Q: What does transition-state theory on RPBE//r2SCAN+rVV10 give for the reaction GeCl3* → GeCl2* + Cl* (decomposition of an adsorbed fragment; the group's Cl moves to a surface Ge atom that is two bonds from its site, and its Ge atom bonds to a surface Ge atom that is two bonds from its site) at the two atoms of one dimer (Ge-GeCl3 and Ge-Cl) on otherwise clean Si(001)-2×1, with its top layer of Ge (2.36 nm² cell) (remark: r2SCAN+rVV10 missed its lab check on barriers; a state with two lone dangling bonds may have a lower, spin-polarized form; may be too high, as neighbouring dimers tilt alike at a saddle)?
A: The log10 of the rate constant in s⁻¹ at 400 °C is 8.3, the log10 of the rate constant in s⁻¹ at 600 °C is 9.4, the log10 of the rate constant in s⁻¹ at 800 °C is 10.1 and the log10 of the rate constant in s⁻¹ at 1000 °C is 10.5.

Q: What does HSE06 (partly with r2SCAN force constants) + T-matrix give for hydrogen replacing arsenic (H_As) in gallium arsenide (charge-neutral defect, H relaxed from the lattice site to an interstitial-like position next to a vacancy) (remark: not checked against measurements; from a small supercell, whose images affect the defect strongly; rough, as an atom is too loosely held to be harmonic)?
A: The lowest resonant phonon-scattering frequency, sharp or broad, from the scattering phase shifts is 1.5 THz.

Q: What does optB86b-vdW give for a stack of two α-In2Se3-type Al2Te3 quintuple layers in the AbBcA BaCcB configuration with their tetrahedrally coordinated sides at the outer surfaces (stacking sequence read from the bottom up, capital letters denote anions) (remark: not checked against measurements; sensitive to the choice of valence shells)?
A: The interlayer spacing d (between the facing atomic planes) is 3.374 Å.

Q: What does r²SCAN give for Si-on-N substitution near the Si3N4/polar GaN interfaces (3.9 Å from the Si3N4/Ga-face GaN(0001) interface (interface 1), on the GaN side) (remark: one site in one model; a metastable level in HSE06; includes a wider rearrangement of the stack; the same calculation in HSE06 missed its lab check)?
A: The Et − Ev (+2/+1), GaN is 2.00 eV and the Et − Ev (+1/0), GaN is 1.84 eV.

Q: What does r²SCAN give for Cd on Ga's site next to Zn on Ga's site in wurtzite GaN [P63mc] (in its lowest form at each charge) (remark: not checked against measurements)?
A: The lowest principal elastic dipole moment at charge 0 (positive sign: defect expands the lattice) is 8.3 eV, the intermediate eigenvalue of the elastic dipole tensor in charge state 0 (positive for lattice expansion) is 9.6 eV and the highest principal component of the elastic dipole tensor, P_max (charge state 0, positive for expansion of the host) is 15.8 eV.

Q: What does RPBE//rev-vdW-DF2 give for the reaction HCHO* → CH2* + O* on Mo(110) precovered with 1.7 C6H6 per nm² (1.75 nm² cell) (remark: not checked against measurements)?
A: The reaction energy E_rxn, non-interacting separate adsorbates is -1.54 eV.

Task: estimate the r2SCAN ΔSCF on r2SCAN+rVV10 geometries result for a surface Ir atom (bonded to O and 9 Ir, and to C of the adsorbate; 1.1 Å below the adsorbate-free surface's top heavy atom) beside intact adsorbed Co(CO)3(NO) on (111) surface of iridium with 25% of its fcc hollows occupied by oxygen in a 2×2 superstructure (adsorbed at a surface density of 0.98 × 10¹⁴ per cm²) (remark: its lab check passed, but had no case like this; partly dissociated, with a bond stretched by over 18%; at best metastable, as a reacted form is lower).
Answer: Ir 4f7/2 binding energy (referenced to the Fermi level, calibrated to one measured line) 60.82 eV, Ir 4f7/2 relative binding energy (substrate line set to zero) 0.01 eV, initial-state part of BE(Ir 4f7/2) − BE(substrate Ir 4f7/2) -0.12 eV and ΔBE_final(Ir 4f7/2) vs. substrate peak 0.13 eV

Task: estimate the optB88-vdW//rev-vdW-DF2 result for the surface reaction CH3CH2CH2* → CH3CHCH2* + H* over θ-CuAl2(101) (Al/Cu termination) (remark: not checked against measurements).
Answer: reaction energy E_rxn, non-interacting separate adsorbates 0.66 eV